r2SCAN on r2SCAN+rVV10 geometries run on amorphous SiO2, reaction Si-O + H2O → Si-OH + H-O of one molecule with one Si-O bond, at one 1.65 Å bond picked for a low product, with the attacked Si bonded to 4 O, and the leaving O to 2 Si at an angle of 157° to the bond (remark: barely checked against measurements; a learned potential made the glass; probably about 0.2 eV too low, to judge by coupled cluster on molecules) finished: transition-state energy (relative to the free gas and the empty glass) = 0.58 eV, activation barrier (from the molecule's lowest state beside the bond) = 0.47 eV
r2SCAN ΔSCF on HSE06 geometries run on (0001) GaN capped with Al2O3, Al atom (bonded to 1 H at 1.80 Å and 5 O at 1.87 to 2.03 Å; bonded to the added H; 4.2 Å into the amorphous Al2O3 from the interface at the N face (000-1) of GaN) at interstitial H (charge -1; 5.0 Å into the amorphous Al2O3 from the interface at the N face (000-1) of GaN) in a stack (remark: atoms' shifts narrowly missed their lab check; one small model of the interface; the glass has partly ordered; the frozen core made Al's shifts 12% off in test molecules) finished: core-level Al 2p binding-energy shift (relative to the same atom without the defect) = -0.80 eV